Simulation summary

Calculations on Bi-doped SiGe (F-43m, 3.7×10²⁰ cm⁻³, 1.56% of Si sites substituted) (long-range-ordered alloy, regularly spaced neutral dopants, constrained to the pristine r2SCAN cell) with r2SCAN meta-GGA (remark: not checked against measurements) yield a mean linear lattice strain if the cell were freed of 0.192 %, a linear lattice strain per dopant density of 5.24 Å³ and a computed change in the band gap from the dopants' lattice strain alone of 0.009 eV.

With r2SCAN+rVV10, we obtain for 2H-WSe2 (P63/mmc) with Ta on 4.17% of the W sites (6.7×10²⁰ cm⁻³) (bulk layered crystal, periodic array of neutral dopants, at the undoped r2SCAN+rVV10 lattice) (remark: not checked against measurements; rough, as the carriers share unlike valleys) a mean linear lattice strain if the cell were freed of -0.011 %, a lattice strain along c if the cell were freed of -0.596 %, a lattice strain perpendicular to c if the cell were freed of 0.281 %, a linear lattice strain per dopant density of -0.17 Å³ and a computed change in the band gap from the dopants' lattice strain alone of -0.031 eV.